Computed values

Within HSE06 hybrid DFT, Yb2PaN3 (C2/m) is found to have a calculated band gap of 0.24 eV. Within HSEsol, Mg3Hg4Cd8SnS16 (Pm) is found to have a calculated band gap of 0.89 eV. Ag2ZnBe3Al2Te8 (P1) was studied in HSE06 hybrid DFT, where its calculated band gap equals 2.36 eV. Within r2SCAN meta-GGA, AgGaLu2 (Fm-3m, #225) is found to have a calculated band gap of 0.00 eV. Ti4AlB5 (Cmcm) was studied in DFT-LDA, where its calculated band gap equals 0.00 eV. Within HSE06 hybrid DFT, C41Si39 (Pm, #6) is found to have a calculated band gap of 2.80 eV. CuO12TaW3 (P-1, #2) was studied in HSE06 hybrid DFT, where its calculated band gap equals 1.33 eV. Within HSE06 hybrid DFT, Na5S6SbSe2W (Pm, #6) is found to have a calculated band gap of 2.32 eV. Within HSE06 hybrid DFT, S24Sc23Se24Tl (P1, #1) is found to have a calculated band gap of 1.34 eV. Within r2SCAN meta-GGA, ordered AlAs0.5P0.5 (P-4m2, #115) is found to have a calculated band gap of 1.59 eV. Within r2SCAN+D4, MoSe14V6 (P6_3/m, #176) is found to have a calculated band gap of 0.21 eV. C12Ti6V7 (R-3, #148) was studied in r2SCAN meta-GGA, where its calculated band gap equals 0.00 eV. MoO6Sc2 (P4_2/mnm, #136) was studied in HSE06 hybrid DFT, where its calculated band gap equals 3.16 eV. Within HSE06 hybrid DFT, Cs3Ba(PO4)Te (Pmc21) is found to have a calculated band gap of 3.28 eV. Within G0W0 with spin-orbit coupling, O6SbScZn2 (R3, #146) is found to have a calculated band gap of 4.95 eV. CsScSeTe (P-3m1, #164) was studied in r2SCANh, where its calculated band gap equals 1.24 eV.